Calculated properties

Calculations on a Si monovacancy in the vicinity of the Si0.75Ge0.25(001)/SiO2 interface with Si0.75Ge0.25 biaxially strained to the Si lattice parameter (2.0 Å inside the Si0.75Ge0.25 layer from interface no. 2, 4-fold Si coordination) with hybrid DFT (HSE06) (remark: one site in one model; one charge is only metastable; the defect moves or rebonds away from this site; includes a wider rearrangement of the stack; not converged with the cell's size; this method missed its lab check; includes rebonding) yield a vertical level above valence band of Si0.75Ge0.25 (charge -1 to 0) of 0.13 eV, a relaxation energy after the vertical transition (charge -1 to 0) of 1.15 eV and a mass-weighted displacement ΔQ between the charge states (0/-1) of 5.5 amu^½ Å.